Calculated properties

We ran GGA-PBEsol on monoclinic MgCdTe2 (Cm, no. 8) (remark: doubtful) and found that its low-frequency dielectric constant is 10.
We ran GGA-PBEsol on the (001) surface of FeSb2 (Pnnm) (6.2 Å film) (remark: doubtful) and found that its E_surf is 1.3 J m⁻².
We ran GGA-PBEsol on Ge substituting for P in rhombohedral gallium monophosphide (R-3m, no. 166) (doped at 1 in 14, biaxially strained by +0.75% in the (0001) plane) and found that its ΔE_sub is 1.1 eV.
When the CuPt-ordered GaAlAs2 (11-20) surface (R3m, no. 160) (6.1 Å thick) is calculated with GGA-PBE, the average nearest-neighbour interatomic distance is 2.475 angstrom, the extent of the slab's atomic coordinates along the surface normal is 4.554 angstrom and the minimum distance between any two atoms is 2.457 angstrom.